Computed values

| crystal | space group | system | theory | remark | result |
|---|---|---|---|---|---|
| a free-standing (-111) film of 6 cation layers cut from monoclinic (P21/c) ZrO2 | - | bare, doped with 1 Si for Zr per 44 Å² cell, dopants in the outermost cation layer | one-shot HSE06 on r2SCAN+rVV10 orbitals and geometries | not checked against measurements; the k-mesh can miss a band edge | ionisation energy at the face closer to the dopants 8.29 eV; ionisation energy of the far face 7.59 eV; χ (dopant-side surface) 3.19 eV; electron affinity (EA) at the face farther from the dopants 2.49 eV; calculated Eg (counting any surface states) 5.10 eV |
| the reaction AlH(N(CH3)3)* → AlH* + N(CH3)3* on W(110) | - | - | optB88-vdW//rev-vdW-DF2 | this method puts whole depositions too far uphill | energy of reaction with all species adsorbed separately 0.47 eV |
| ferroelectric orthorhombic O₂Zr | - | point defect Ru_Zr | r2SCAN | the spin is unsure | local magnetic moment on the Ru atom in charge state -1, within its PAW sphere 0.86 μB |
| the gas-phase dissociative ionization e⁻ + Mo(iPrCp)H2 → Mo(iPrCp)H⁺ + H + 2 e⁻ | - | - | B2GP-PLYP-D3(BJ)//ωB97X-D3(BJ) | not checked against measurements; a ground state's spin is unsure | thermodynamic threshold energy at 0 K 8.76 eV |
| AlMe2Cl adsorbed on bare Rh(111) | - | coverage 1.01 per nm², reacted: split into AlCH3Cl (on Rh) and CH3 (on Rh), 1 Al-C bond opened | r2SCAN+rVV10 | this method missed its lab check; counts from the monomer, though the vapour can be largely dimers; other products may be lower | reactive chemisorption energy, gas-phase reference (negative = exothermic) -2.53 eV |
| gaseous SeCl | - | name: selenium monochloride | B2GP-PLYP-D3(BJ)//ωB97X-D3(BJ) | - | adiabatic electron affinity (EA_a) 2.37 eV |
| amorphous multicomponent oxide with In, Ga and Zn cations in a mole ratio of 2:1:1 | - | In atom (with a share of the trapped electrons; neighbours O at 2.16, 2.27, 2.35 and 2.45 Å; nearest metal In at 2.91 Å; 2.9 Å from the defect) at interstitial H (charge -1; as a hydroxyl; nearest metals Zn at 2.4 Å, Ga at 2.9 Å, In at 2.9 Å, In at 2.9 Å and In at 3.0 Å) | LAK ΔSCF on r2SCAN geometries | not checked against measurements; a learned potential made the glass; it may ionize in a larger cell; metals trap two of the electrons, and in HSE06 such forms are almost never as stable as charge +1; without the cell's charged background, about 0.2 eV higher per unit of positive charge | ΔBE(In 3d) relative to the In mean in the defect-free film -0.28 eV |
| gaseous Zn(OEt) | - | name: ethoxozinc | PBE0-D3(BJ)//ωB97X-D3(BJ) | not checked against measurements; the ion is at best metastable | ionization energy (adiabatic) 8.16 eV |
| dissociation of adsorbed CN into C* and N* on Ru(10-11) | - | - | rev-vdW-DF2 | this method missed its lab check | barrier height from the adsorbed reactant to the transition state 1.18 eV |
| Mn5 cluster on Cu(111) | - | most favorable adsorption geometry found, cluster unreacted with the surface | PBEsol | the same calculation in r2SCAN+rVV10 missed its lab check | Eb/n relative to isolated adatoms (positive = attractive) 0.41 eV; detachment energy of one atom to an isolated adatom 0.72 eV; per-atom atomisation energy of the adsorbed cluster into gas-phase atoms, leaving the clean slab 3.26 eV; reaction energy for dissociation into adsorbed fragments of 3 and 2 atoms 1.17 eV |
| amorphous multicomponent oxide with In, Ga and Zn cations in a mole ratio of 1:3:6 | - | Zn atom (bonded to 4 O; 3.28 Å from the defect) at interstitial H (charge -1; as H on metal; nearest metals Ga at 1.6 Å, Zn at 2.0 Å, Zn at 2.1 Å, Zn at 3.2 Å and Zn at 3.3 Å) | HSE06 on r2SCAN geometries | such values missed their lab check; a learned potential made the glass; usually not the lowest form at this charge | QCC C_Q for Zn-67 18.9 MHz |
| rutile GeO₂ | - | point defect Naᵢ, at the lowest point of the migration energy curve | HSE06 | not checked against measurements | algebraically smallest eigenvalue of Pij, the elastic dipole tensor, in the +1 charge state with EF at the valence-band edge (positive if the crystal expands) 6.9 eV; middle eigenvalue of the elastic dipole tensor, charge state +1, EF at the valence band maximum (positive for lattice expansion) 18.5 eV; maximum principal elastic dipole, charge +1, EF − E_VBM = 0 (positive for expansion) 27.5 eV |
| SiO₂/4H-SiC structure (polar faces) after nitridation | - | C atom (bonded to 4 Si at 1.87 to 1.93 Å; 1.9 Å from the defect's centre; 1.3 Å into the 4H-SiC from the interface at the Si face (0001) of 4H-SiC) at a Si dangling bond (backed by three C) (charge 0; spin moment 1 μB; 0.7 Å into the 4H-SiC from the interface at the Si face (0001) of 4H-SiC) in a stack | r2SCAN ΔSCF on HSE06 geometries | atoms' shifts narrowly missed their lab check; one small model of the interface; the mean of any spin-split line | C 1s core-level shift relative to the mean binding energy inside defect-free 4H-SiC 0.27 eV |
| the gas-phase reaction SiBr3I → SiBr2I + Br | - | - | r2SCAN-D4//PBE0-D3(BJ) | not checked against measurements | enthalpy of reaction at 298 K 344.7 kJ/mol |
| amorphous phase of InGaZnO₄ (270 K/ps quench) | - | O atom (bonded to 2 In, 1 Ga and 1 Zn; 2.55 Å from the defect) at an O vacancy (charge +2; the missing O was bonded to 1 In, 2 Ga and 1 Zn; nearest metals Ga at 2.1 Å, In at 2.2 Å, Ga at 2.3 Å, Zn at 2.4 Å and Ga at 3.6 Å) | HSE06 on r2SCAN geometries | such values missed their lab check; a learned potential made the glass | oxygen-17 quadrupolar coupling C_Q 1.65 MHz |
| monoclinic HfO₂ | - | nearest-neighbor Si_Hf–Oᵢ pair, charge 0, at a 4-fold site of O, C1 symmetry, local vibrational mode: the 2nd highest of 2, mainly a stretch of O-Si | RPBE at r2SCAN's lattice | its lab check passed, but had no case like this; may lie within the host's longitudinal optical band | harmonic wavenumber ν̃ 807 1/cm |
| Si-substituted Pca2₁ HfO₂, 6.25% of cation sites | - | (001) film, εxx = εyy = -3%, single SQS cell (Hf₃₀Si₂O₆₄), lowest unconstrained switching pathway found, 32 f.u. switched | r2SCAN+rVV10 | not checked against measurements | ferroelectric switching energy barrier 27.5 meV per formula unit |
| CSi | F-43m, no. 216 | non-dissociated screw dislocation, b = 1/2⟨110⟩, line direction ⟨110⟩, lowest-energy core found, periodic dislocation dipole, core separation 15 Å | r2SCAN | not checked against measurements | smallest Si-C bond distance in the core region 1.82 Å; longest Si–C bond length in the core 2.03 Å; length of the C-C bond in the dislocation core 1.72 Å; length of the Si-Si bond in the dislocation core 2.38 Å |
| β-Si₃N₄(0001) with 6.0 NH₂/nm² and 6.0 NH/nm² | - | band of the symmetric N-H stretch of hydrogen-bonded NH2 bonded to Si (one mode per cell) at the reacting site after the step N-H* + MoF6 → N-MoF5* + HF, computational cell 1.5 nm² in area | r2SCAN+rVV10 | such values missed their lab check in r2SCAN+rVV10; the product may have lower forms; rough for a hydrogen-bonded group | anharmonic wavenumber estimated from a Morse potential 3329 1/cm |
| the gas-phase reaction NbO(OtBu)3 → NbO(OH)(OtBu)2 + Me2C=CH2 | - | - | CCSD(T)//PBE0-D3(BJ) | not checked against measurements | one-step enthalpic barrier at 298 K 228.6 kJ/mol |
| O at the Σ13 (510)[001] STGB in bcc Mo | - | solute coverage of one atom per 0.76 nm² | PBEsol | only its sign in r2SCAN was checked against measurements | ΔW_sep per solute atom (Rice-Wang), solute at the most stable site of either fracture surface, negative for embrittlement -1.60 eV |
| decomposition of adsorbed SiH₄ to adsorbed SiH₃ and adsorbed H on silicon-terminated C54 TiSi₂(111) with 17.6 preadsorbed titanium atoms per square nanometer | - | slab area 1.36 × 10⁻¹⁴ cm² per cell | rev-vdW-DF2 | this method missed its lab check on clean surfaces' barriers; an adsorbed state may be short-lived; it may split as it lands; the program warned about an electronic state; the saddle is mainly another motion than the bond's breaking | barrier height from the adsorbed reactant to the transition state 0.02 eV |
| gallium zinc oxide (amorphous, 5 Ga per 1 Zn) | - | O atom (bonded to 3 Ga and 1 Zn at 1.90 to 2.03 Å), pristine, quenched model 1 | r2SCAN with semicore states | such values missed their lab check; a learned potential made the glass | oxygen-17 quadrupolar coupling C_Q -1.67 MHz |
| bare α-Al2O3(0001) | - | Cl atom (in Cl5Si2; bonded to Si; one of 2 alike) of reacted Si2Cl6 (split into Cl5Si2 (on Al and O) and Cl (on Al)), coverage 0.73 per nm² | r2SCAN on r2SCAN+rVV10 geometries | other products may be lower | Bader atomic charge q(Cl) in the electronic ground state -0.73 e; Bader atomic charge q(Cl) in the core-hole final state, hole charge counted 0.02 e; Bader electrons gained by the adsorbate upon core-hole creation (overestimates the charge transfer) 0.16 |